Calculations on Zn2Ga3AlO8 (R-3m) (+0.75% biaxial strain in the (0001) plane) with PET-OMat-S+D3(BJ) (machine-learned potential) yield a strain energy E_s of 1.354 meV per atom and a mean in-plane stress (negative in compression) of 2.750 GPa.